compound  symmetry  case  theory  remark  result
hydroxylated m-ZrO2(-111) with 4.5 bridging OH/nm²  -  reaction O-H* + HfCp(NMe2)3 → O-Hf(C5H5)(NMe2)2* + HNMe2 (HfCp(NMe2)3 = (cyclopentadienyl)tris(dimethylamido)hafnium), 1.33 nm² slab cell, gas phase at 10 Pa  transition-state theory on HSE06-D3(BJ)//r²SCAN+rVV10  r2SCAN+rVV10 missed its lab check on sticking probabilities; a lower, reacted state exists; includes a rearrangement of the surface  log10 of the site-normalized net reaction rate in s⁻¹ at 150 °C, with competing channels neglected 4.1; log10 of the site-normalized net reaction rate in s⁻¹ at 250 °C, with competing channels neglected 4.1; log10 of the site-normalized net reaction rate in s⁻¹ at 350 °C, with competing channels neglected 4.0; log10 of the site-normalized net reaction rate in s⁻¹ at 450 °C, with competing channels neglected 3.9
the gas-phase dissociative ionization e⁻ + ZrS → Zr + S⁺ + 2 e⁻  -  -  r²SCAN-D4//ωB97X-D3(BJ)  not checked against measurements; a ground state's spin is unsure; an atom's spin-orbit lowering may be too small  thermochemical threshold Eth(0 K) 16.23 eV
CO adsorbed on the clean Co(0001) surface  -  non-dissociative adsorption, θ = 1.19 nm⁻²  r²SCAN+rVV10  -  surface distortion energy 0.08 eV; E_def(adsorbate) 0.15 eV; interaction energy of the strained adsorbate and surface in the distortion/interaction analysis -2.09 eV; nonlocal vdW term of the adsorption energy -0.17 eV; zero-point vibrational energy difference upon adsorption 0.04 eV; highest harmonic ν̃ of the adsorbate 1802 1/cm
amorphous Ru46W28N26  -  non-spin-polarized DFT  PBEsol on rescaled r²SCAN cells  not checked against measurements; a learned potential made the glass  volumetric mass density 13.21 g/cc
amorphous InGaZnO4 of low density (4.75 g/cm³)  -  H atom (of a hydroxyl; nearest O at 0.977 and 1.91 Å; its O has Ga at 1.89 Å (which has 4 O), In at 2.17 Å (5 O)) at interstitial H (charge +1; as a hydroxyl; nearest metals Ga at 2.5 Å, Ga at 2.7 Å, In at 2.8 Å, Ga at 3.3 Å and Ga at 3.9 Å)  HSE06 on r²SCAN geometries  such values missed their lab check, which had only other elements; a learned potential made the glass; includes a lasting rearrangement of the glass  ²H quadrupolar coupling constant (C_Q) 0.259 MHz; EFG tensor asymmetry 0.05
Nb5Pd4As4  No. 87  cell and coordinates from the r²SCAN meta-GGA  LAK + Boltzmann transport with a constant relaxation time  the same calculation in r2SCAN missed its lab check on Hall coefficients for a constant mean free path  initial slope dρ_H/dB of the ordinary Hall resistivity for B ∥ a at 295 K (negative if electron-like) 1.85 ×10⁻¹⁰ m³/C; RH (ordinary, B → 0, B ∥ c, T = 295 K, negative if electron-like) 16.1 ×10⁻¹⁰ m³/C; orientation-averaged normal Hall coefficient at 295 K (low field, negative for n-type conduction) 6.59 ×10⁻¹⁰ m³/C
SiH3Cl* dissociation to SiH3* + Cl* on Ni-terminated δ-Ni2Si(100) (cell axes ordered b < a < c)  -  -  harmonic transition-state theory on RPBE//rev-vdW-DF2  the barrier may be too low, as DFT didn't follow the whole path; it probably has a faster way to split  base-10 logarithm of the forward reaction rate constant in s⁻¹ at 200 °C 5.9; base-10 logarithm of the forward reaction rate constant in s⁻¹ at 300 °C 7.1; base-10 logarithm of the forward reaction rate constant in s⁻¹ at 400 °C 7.9; log10 of the backward rate constant in site⁻¹ s⁻¹ at 300 °C and unit coverages 3.6; log10 of the reactive sticking probability at 300 °C -0.7
conversion of adsorbed MoF6 and adsorbed SiI3 into adsorbed MoF5 and adsorbed SiFI3 on Si-terminated tetragonal MoSi2(112)  -  -  r²SCAN+rVV10//rev-vdW-DF2  this method puts whole depositions too far uphill; an adsorbate has partly split  reaction energy for separately adsorbed reactants and products -0.92 eV
a-HfO2 (6.7 OH/nm²)  -  reaction OH* + Hthd → thd* + H2O (Hthd = 2,2,6,6-tetramethyl-3,5-heptanedione (enol)), 2.39 nm² slab cell, gas phase at 10 Pa  transition-state theory on optB88-vdW//r²SCAN+rVV10  r2SCAN+rVV10 missed its lab check on sticking probabilities; no saddle was found; one patch of a glass that a learned potential made; other bonds change too; with estimated vibrations  log10 of the site-normalized net reaction rate in s⁻¹ at 150 °C, with competing channels neglected 3.6; log10 of the site-normalized net reaction rate in s⁻¹ at 250 °C, with competing channels neglected 4.2; log10 of the site-normalized net reaction rate in s⁻¹ at 350 °C, with competing channels neglected 4.2; log10 of the site-normalized net reaction rate in s⁻¹ at 450 °C, with competing channels neglected 4.1
model of the native oxide film on cobalt, wurtzite CoO(0001) with bridging OH at a surface density of 5.7 nm⁻²  -  reaction Ru(EtCp)2 → C14H17Ru* + H* (by C-H scission, and then H2O leaves to the gas; Ru(EtCp)2 = bis(ethylcyclopentadienyl)ruthenium) at a full inhibitor layer of aniline (bound by aniline + OH* → C6H6N* + H2O; 3.6 per nm²), less one molecule per cell,, 1.40 nm² slab cell, gas phase at 10 Pa  transition-state theory on HSE06-D3(BJ)//r²SCAN+rVV10  not checked against measurements; an unconfirmed saddle; the reference layer relaxed to a lower form; with estimated vibrations  Ea(from adsorbed state, 250 °C) in the Arrhenius rate law 1.86 eV; log10 of the rate constant from the adsorbed state in s⁻¹ at 250 °C -5.5; log10 of the reactive sticking probability at 250 °C -18.3
the gas-phase protolysis SiH2Cl2 + N2H4 → SiH2ClNHNH2 + HCl  -  -  ωB97X-D3(BJ)  -  length of the first reactant's silicon–chlorine bond undergoing reaction 2.04 angstrom; Mayer bond order in reactant 1 of the Si–Cl bond involved in the reaction 1.18; Si Hirshfeld charge (first reactant) 0.35 e; d(H–N) of the reacting bond in the second reactant 1.02 angstrom; Mayer bond order of the reacting H-N bond in the second reactant 0.99
amorphous indium gallium zinc oxide with an atomic ratio of In:Ga:Zn = 1:1:2  -  O atom (of a hydroxyl; neighbours Ga at 2.07 Å (which has 5 O), In at 2.21 Å (6 O), In at 2.46 Å (5 O); H at 0.986 Å; 0.99 Å from the defect) at interstitial H (charge -1; as a hydroxyl; nearest metals Ga at 2.5 Å, In at 2.7 Å, Ga at 2.8 Å, In at 3.0 Å and Zn at 3.1 Å)  HSE06 on r²SCAN geometries  such values missed their lab check; a learned potential made the glass; the structure isn't a minimum in HSE06; metals trap two of the electrons, and in HSE06 such forms are almost never as stable as charge +1; includes a lasting rearrangement of the glass  electric quadrupole coupling constant C_Q of the O-17 nucleus -4.95 MHz; EFG tensor asymmetry 0.49
hydroxylated α-Al2O3(0001) surface with 15.3 bridging OH groups per nm²  -  C atom (in C10H24MoN3; bonded to 3 H and N; one of 2 alike) of the adsorbed product of the step O-H* + Mo(NtBu)2(NMe2)2 → O-Mo(NtBu)2(NMe2)* + HNMe2, adsorbate coverage of 0.73 per nm²  PBEsol ΔSCF on r²SCAN+rVV10 geometries  its lab check passed, but had no case like this; the product may have lower forms  C 1s core-electron binding energy (CEBE) from the adsorbate-free substrate's vacuum level on a scale anchored to one measured line 290.25 eV
Mo substituting for one Si atom at a depth of 6.1 Å in Si-terminated CoSi2(111)  -  -  rev-vdW-DF2  -  height h of Mo above the top atoms of the bare surface -6.06 angstrom; shift of Mo from its lattice site 0.03 angstrom; Mo–Co nearest-neighbour distance 2.32 angstrom; Mo–Si nearest-neighbour distance 2.69 angstrom; net Bader charge of Mo 0.67 e; maximum displacement of the host atoms 0.12 angstrom
bare Mo(110)  -  bis(tert-butylimido)bis(dimethylamido)molybdenum adsorbed on a full inhibitor layer of butanal (bound by butanal → C4H7O* + ½ H2; 5.9 per nm²), less one molecule per cell,, 1.54 nm² cell  rev-vdW-DF2//r²SCAN+rVV10  not checked against measurements  adsorption energy for molecular (undissociated) adsorption, negative if favorable -0.63 eV
bare Ru(0001)  -  reaction CoCp(CO)2 → Co(C5H5)(CO)* + CO* (CoCp(CO)2 = dicarbonyl(cyclopentadienyl)cobalt) at a full inhibitor layer of butanethiol (bound by BuSH → C4H9S* + ½ H2; 5.7 per nm²), less one molecule per cell,, 1.57 nm² cell  r²SCAN+rVV10  the inhibitors move aside, over an unknown barrier  reacting Co–C bond distance at the saddle point 2.45 angstrom; reacting Co–Ru bond distance at the saddle point 2.53 angstrom; reacting C–Ru bond distance at the saddle point 1.87 angstrom
dissociation of adsorbed NH into adsorbed H and N on Ni/Si-terminated NiSi(111)  -  -  RPBE//rev-vdW-DF2  -  activation energy from the adsorbed reactant 1.48 eV
splitting of surface-bound SiIOC(CH3)(CHC(CH3)(O)) into surface-bound acac and SiI fragments on the RuSi(110) slab (structure type CsCl) terminated by Ru and Si  -  acac: acetylacetonate  harmonic transition-state theory on optB88-vdW//rev-vdW-DF2  the same calculation in rev-vdW-DF2 missed its lab check on barriers  base-10 logarithm of the forward reaction rate constant in s⁻¹ at 200 °C 6.0; base-10 logarithm of the forward reaction rate constant in s⁻¹ at 300 °C 7.0; base-10 logarithm of the forward reaction rate constant in s⁻¹ at 400 °C 7.7; log10 of the backward rate constant in site⁻¹ s⁻¹ at 300 °C and unit coverages 11.5
(CH3)3CNH2 on the (111) surface of iridium precovered with 11.6 fluorine atoms per nm²  -  in-plane cell area 1.03 nm²  RPBE//rev-vdW-DF2  the same calculation in rev-vdW-DF2 missed its lab check on clean surfaces  binding energy to the surface (negative if bound) -1.46 eV; change in E_ads with respect to the pristine surface (positive = less strongly bound) -1.04 eV
the gas-phase dissociative ionization e⁻ + TaOBr → TaO + Br⁺ + 2 e⁻  -  -  ωB97M-V//ωB97X-D3(BJ)  not checked against measurements; a ground state's spin is unsure  thermochemical threshold Eth(0 K) 15.24 eV
gaseous FCN⁻  -  doublet, anion of: cyanogen fluoride  ωB97X-D3(BJ)  -  vibrational zero-point energy 0.170 eV
ZB InP  -  Cl replacing P (Cl_P), charge state +2, free-carrier scattering neglected, defect concentration 1 × 10²⁰ cm⁻³  PBEsol (partly with r²SCAN force constants) + T-matrix and Boltzmann transport  the same calculation in r2SCAN missed its lab check on dopants that give free carriers; the defect's scattering is probably a little low  mean phonon-defect scattering rate τ⁻¹ at a frequency of 0.5 THz 0.11 ns⁻¹; mean phonon-defect scattering rate τ⁻¹ at a frequency of 1 THz 3.6 ns⁻¹; mean phonon-defect scattering rate τ⁻¹ at a frequency of 1.5 THz 47 ns⁻¹; mean phonon-defect scattering rate τ⁻¹ at a frequency of 2 THz 49 ns⁻¹; mean phonon-defect scattering rate τ⁻¹ at a frequency of 3 THz 150 ns⁻¹
amorphous SiO2 with 4.1 OH per nm²  -  reaction [C4H7O2]* + Ru(tmm)(CO)3 → [C4H7O2]Ru(tmm)(CO)2* + CO (Ru(tmm)(CO)3 = tricarbonyl(trimethylenemethane)ruthenium) at a full inhibitor layer of butanoic acid (bound by nPrCOOH + OH* → C4H7O2* + H2O; 3.4 per nm²), less one molecule per cell,, 1.45 nm² cell  HSE06-D3(BJ)//r²SCAN+rVV10  not checked against measurements; an unconfirmed saddle; one patch of a glass that a learned potential made; the slab has a lower form  energy of the transition state with respect to the separated reactants 1.10 eV; reaction barrier from the adsorbed state 1.72 eV
the reaction cyclo[C(CH3)CH2CH2CH2CH]* → cyclo[C(CH3)CH2CH2CHCH]* + H* on Pt(111)  -  -  r²SCAN+rVV10//rev-vdW-DF2  the same calculation in rev-vdW-DF2 missed its lab check  activation energy from the adsorbed reactant 0.64 eV; transition-state energy referenced to the vapor-phase reactant -1.32 eV